optB88-vdW//r2SCAN+rVV10 run on bare W(110) slab, reaction HfCpCl3 → C5H4Cl3Hf* + H* (by C-H scission; HfCpCl3 = trichloro(cyclopentadienyl)hafnium) at a full inhibitor layer of aniline (bound by aniline → C6H6N* + ½ H2; 2.7 per nm²), supercell area of 1.48 nm² (remark: not checked against measurements) finished: transition-state energy (relative to the separated reactants) = 0.63 eV, activation barrier (from the adsorbed state) = 1.49 eV, shift of the transition-state energy by the inhibitor (inhibited less uninhibited surface, each at its best site) = 2.83 eV, reaction energy (from the separated reactants to the adsorbed products) = 0.04 eV
r2SCAN+rVV10 run on bare (100) face of TiN, reaction Ru(cymene)(chd) → Ru(chd)* + cymene* (Ru(cymene)(chd) = (1,3-cyclohexadiene)(p-cymene)ruthenium) at a full inhibitor layer of acetylacetone (enol) (bound by Hacac → C5H7O2* + ½ H2; 3.4 per nm²), less one molecule per cell,, supercell area of 1.78 nm² (remark: not checked against measurements; from a constrained structure, not a true saddle) finished: transition-state energy (relative to the separated reactants) = 4.43 eV, shift of the transition-state energy by the inhibitor (inhibited less uninhibited surface, each at its best site) = 4.61 eV
rev-vdW-DF2//r2SCAN+rVV10 run on a-HfO₂ with a surface OH coverage of 6.7 per nm², reaction O-H* + HfCl4 → O-HfCl3* + HCl at a full inhibitor layer of p-toluidine (bound by toluidine + OH* → C7H8N* + H2O; 4.2 per nm²), supercell area of 1.19 nm² (remark: not checked against measurements; an unconfirmed saddle; one patch of a glass that a learned potential made; other bonds change too) finished: transition-state energy (relative to the separated reactants) = 1.65 eV, activation barrier (from the adsorbed state) = 2.00 eV, shift of the transition-state energy by the inhibitor (inhibited less uninhibited surface, each at its best site) = 2.97 eV